Simulation summary

GaN, Ca–Fe complex (Ca(Ga)–Fe(Ga)), charge +1, spin 5/2, about Cs symmetry, nucleus: Ga with 4 N at 1.93 to 1.96 Å, 3.21 Å from the atom with the most spin, mean of 2 alike by r2SCAN on HSE06 geometries (remark: the ground state is unsure) → ⁶⁹Ga nuclear quadrupole coupling eQV_zz/h 7.86 MHz, Voronoi spin population of the atom 0.013 electrons
reaction TiI₄(g) + SiCl₄(g) + 4 H₂(g) → TiSi(s) + 4 HCl(g) + 4 HI(g) by CCSD(T) with measured sublimation enthalpies and rev-vdW-DF2's formation energy of the solid → reaction enthalpy at 298 K 5.32 eV
Ti (space group P6₃/mmc), He interstitial migration, least favorable direction for diffusion, contained in the (001) plane by PBEsol + harmonic transition-state theory on rescaled r2SCAN geometries and vibrations (remark: not checked against measurements) → log10 diffusivity (m²/s, T = 100 °C) -10.0, log10 diffusivity (m²/s, T = 400 °C) -8.1, log10 diffusivity (m²/s, T = 800 °C) -7.3, diffusion Ea (local Arrhenius slope, 400 °C) 0.30 eV, common logarithm of the diffusion frequency factor D₀ in m²/s at 400 °C -5.9
rutile TiO2 with 4 Zn for Ti and 8 Sb for Ti in 12 formula units, lowest arrangement found, stress-free, space group P42/mnm by DD-PBE0 on r2SCAN+rVV10 geometries (remark: not checked against measurements) → calculated E_gap 3.14 eV
(011̄2) surface of α-AlF₃ at its hexacoordinate site, reaction AlBr* + 2 F* → Al vacancy + AlF2Br(g) at a top Al atom (originally bonded to 6 F), simulation cell with a 1.92 nm² cross-section parallel to the surface by ωB97M-V//r2SCAN+rVV10 (remark: not checked against measurements) → desorption energy (E_des) of the etch product 5.41 eV
•Si≡Si3 defect near the HfO₂/Si(001) interface, 0.6 Å into the Si from interface 1, the upper (001) face of Si against HfO2, total charge 0, reaction: Si• + HF → Si-F + H by r2SCAN (remark: one path at one site in one model; an end point may not be fully relaxed; not checked against measurements) → ΔE of reaction, isolated reactants to isolated products 0.54 eV
AlI₃ adsorption on Al-terminated θ-phase CuAl₂(001) bearing 2.2 preadsorbed acetylacetonate ligands per nm², 1.83 nm² cell, acac: acetylacetonate by r2SCAN+rVV10//rev-vdW-DF2 (remark: the same calculation in rev-vdW-DF2 missed its lab check on clean surfaces; the layer rearranges into a higher form than its reference, and a lower one may exist; an adsorbed state may be short-lived; the layer has a lower arrangement that the search missed; the clean surface's cell may differ in width) → change in adsorbate binding energy from the clean surface (positive = weakened, negative = strengthened) 0.75 eV
N(CH₃)₂* on NbSi₂(101̄2) (Si-terminated) with 5.9 C per nm² pre-adsorbed, 1.53 nm² of surface per periodic cell by RPBE//rev-vdW-DF2 (remark: the same calculation in rev-vdW-DF2 missed its lab check on clean surfaces; the surface itself rearranges; the layer rearranges into a lower form than its reference; the search may have missed a lower arrangement of the layer; the layer is metastable) → formation energy w.r.t. CH₄(g) + NH₃(g) + H₂(g) 2.18 eV, change in adsorbate binding energy from the clean surface (positive = weakened, negative = strengthened) 0.43 eV
bare Cu(111) surface, reaction F* + SiF3* → SiF4 (ligand's removal by a reducing agent's fragment; following SiF4 → SiF3* + F*; the grafted Si is bonded to two Cu of the surface), cell cross-section 0.88 nm² parallel to the surface by RPBE//r2SCAN+rVV10 (remark: not checked against measurements; includes a rearrangement after desorption) → ΔE_des of the gaseous product -1.66 eV
a-Ga-Zn-O (cation ratio Ga:Zn = 2:1), O atom (bonded to 2 Ga and 1 Zn; 3.35 Å from the defect) at an O vacancy holding one H (charge -1; as H on metal; the missing O was bonded to 3 Ga; nearest metals Ga at 1.6 Å, Ga at 1.7 Å, Ga at 2.2 Å, Zn at 3.3 Å and Ga at 3.5 Å) by HSE06 on r2SCAN geometries (remark: such values missed their lab check; a learned potential made the glass; metals trap two of the electrons) → C_Q(¹⁷O) 5.61 MHz
4H-SiC (space group P6₃mc), Ru in an interstitial position, N↑ − N↓ equivalent to 0 μB at q = 0 and 1 μB at q = -1 by HSE06 (remark: one charge is never the lowest (negative U); such barriers missed their lab check, and real ones can be far lower) → Eb,n (classical, CC diagram, q = 0 before capture) 0.02 eV, Marcus barrier for conduction-band electron capture by the 0 charge state 0.03 eV, Marcus barrier for valence-band hole capture by the -1 charge state 0.86 eV
gas-phase proton-transfer reaction Ga(C₂H₅)F₂ + HF → GaF₃ + C₂H₆ by ωB97M-V//ωB97X-D3(BJ) (remark: this method missed its lab check on activation energies) → Δ‡H at 298 K (singlet PES, referenced to separated reactants) 46.8 kJ/mol
SiO2 on Si0.75Ge0.25(110) strained to Si, Si dangling bond (backed by three Si, a centre of the Pb family) with added Cl near the interface, 1.0 Å into the Si0.75Ge0.25 from interface 1 by r2SCAN (remark: one site in one model; shallow levels aren't counted; a lower structure may be missing) → lowest-energy charge state over the entire Si₀.₇₅Ge₀.₂₅ bandgap 0.00 e
bixbyite In₂O₃ (space group Ia3̄), substitutional Mg on the In site, In sublattice position coordinated by 6 O atoms, mean separation 2.19 Å, total spin magnetization 1 μB (charge state 0), 0 μB (charge state -1), metastable state of the -1 defect by r2SCAN (remark: the same atoms are lower as another defect; from an extrapolated curve; such barriers missed their lab check, and real ones can be far lower) → Marcus barrier for conduction-band electron capture by the 0 charge state 0.19 eV
ZrHfO₄ (space group Pc), Sc–vacancy complex (Sc(Hf)–V(O)), O site, CN = 2 Hf + 2 Zr, ⟨d⟩ = 2.19 Å, M = 0 μB (q = -1) and 1 μB (q = -2) by HSE06 (remark: the pair isn't bound at some charges; the host also self-traps holes; such energies were too low in their lab check) → vertical PL energy, valence band hole captured by the defect at q = -2 4.51 eV
Ta₂N (space group P3̄m1), free-standing (011̄1) slab, 0.7 nm thick,, 9-atomic-layer slab, both surfaces Ta-terminated, unrelaxed spacing of 0.18 Å to the subsurface N layer, T = 300 K, transport along [21̄1̄0] by RPBE on rescaled r2SCAN geometries (remark: not checked against measurements) → ballistic conductance divided by width (Gb/W) 4.39 G₀/nm, ballistic conductance per unit area 0.480 ×10¹⁵ S/m², conductance per unit cross section relative to bulk in the ballistic limit 0.707, σ/σ_bulk in the constant relaxation time approximation with τ = τ_bulk 0.493
AlNi₃ (space group Pm3̄m), vacancies created by randomly removing Al atoms, defect site fraction 2.9/100 overall, 12% on Al sites, FM initial guess, static ions, mean over x, y and z by PBEsol + Kubo-Greenwood (remark: the extrapolation to zero broadening is over 20% unsure; may be somewhat high, as the method gives the perfect crystal a resistivity too; spin-orbit coupling, which is left out, would probably raise it; any ferromagnetism of this host is weak, and may not be real) → spin-up residual resistivity (spin parallel to the initial moments) 42 μΩ cm, residual resistivity ρ_↓ of the spin channel antiparallel to the initial magnetic moments 38 μΩ cm
amorphous multicomponent oxide with In, Ga and Zn cations in a mole ratio of 1:3:6, O atom (bonded to 1 In and 2 Zn; to 1 In and 3 Zn without the defect; 3.42 Å from the defect) at an O vacancy with one H 2.4 Å away (charge -1; as H on metal; the missing O was bonded to 2 In, 1 Ga and 1 Zn; the metals nearest to the vacant site are In at 1.7 Å, Ga at 1.9 Å, Zn at 2.3 Å, In at 2.6 Å and Zn at 3.4 Å) by r2SCAN (remark: such values missed their lab check; a learned potential made the glass; it may ionize in a larger cell; metals trap two of the electrons, and in HSE06 such forms are almost never as stable as charge +1) → C_Q(¹⁷O) 4.73 MHz, quadrupole asymmetry parameter η 0.54
glassy HfSiO₄, reaction Si-O + CH3OH → Si-OCH3 + H-O of one molecule with one Si-O bond, averaged over 3 representative bonds by r2SCAN+rVV10 (remark: barely checked against measurements; a learned potential made the glass; probably about 0.2 eV too low, to judge by coupled cluster on molecules; the search is unsure in glasses with a metal; at some sites the attacked bond doesn't fully break; at some sites a higher saddle may lie on the way) → ΔE‡ (relative to the separated gas molecule and glass) 1.77 eV
S segregated to the coincidence interface between Mo(110) and N-terminated wurtzite AlN(0001̄), one solute per 0.84 nm² of interface, lattice-matched at 6:5 surface cells with a 19.5° twist, mismatch strain of 1.4% and -0.6% taken up by AlN by r2SCAN (remark: not checked against measurements; an idealized interface, with no sites tried inside the AlN) → E_seg,FS (solute, bulk Mo substitutional site to Mo fracture surface, negative if bound) -4.67 eV
Ge-doped GaP (F-43m, 6.25% of Ga sites substituted, 1.5×10²¹ cm⁻³), neutral dopants arranged periodically, fixed undoped r2SCAN cell, without spin-orbit interaction by r2SCAN (remark: not checked against measurements; one dopant per cell can't show mixed charge states) → number of conduction-band electrons per donor 1
aqueous cleavage of the Si-O bond of Si(CH3)2-O in the ring Si(CH3)2O(SiH2O)3 (a cluster model of a low-k organosilicate) by water (helped by H3PO4), adduct-free direct pathway, 1 M etchant, 3 added explicit waters by r2SCAN-D4/SMD//B3LYP-D4 (remark: this method missed its lab check) → ΔG‡ at 25 °C (maximum rise in G from the reactants or any prior minimum) 104.6 kJ/mol, log10 of the reaction rate per bond in 1/s from the Eyring equation at 25 °C with 1 M etchant -5.5
silicon (100)-(2×1) surface, dimer dangling bonds each saturated by one H, reaction Si-H* + Cu(acac)2 → Si-Cu(acac)* + Hacac (ligand exchange on a hydrogen-ended surface), cell cross-section 1.18 nm² parallel to the surface by transition-state theory on rev-vdW-DF2//r2SCAN+rVV10 (remark: not checked against measurements; crowded by its periodic images) → log₁₀ of the first-order rate constant for reaction from the adsorbed state, in s⁻¹, at 100 °C -1.0, log₁₀ of the first-order rate constant for reaction from the adsorbed state, in s⁻¹, at 200 °C 1.9, log₁₀ of the first-order rate constant for reaction from the adsorbed state, in s⁻¹, at 300 °C 3.9, log₁₀ of the first-order rate constant for reaction from the adsorbed state, in s⁻¹, at 400 °C 5.2
non-crystalline Si₃N₄ with 4.3 F and 4.3 NH terminations per nm², N atom (bonded to 2 H and C, and to Si of the surface; donating an H bond to N) of intact adsorbed aniline, 0.86 nm⁻² coverage by r2SCAN ΔSCF on r2SCAN+rVV10 geometries (remark: not checked against measurements; one small patch, and a learned potential made the glass; the surface is metastable, as it has a lower form) → ΔBE(N 1s) vs. N bonded to 2 H and C in C6H5NH2(g) 0.28 eV, initial-state part of the N 1s shift (relative to N bonded to 2 H and C in gaseous aniline) 1.76 eV, final-state (screening) part of the N 1s shift (relative to N bonded to 2 H and C in gaseous aniline) -1.48 eV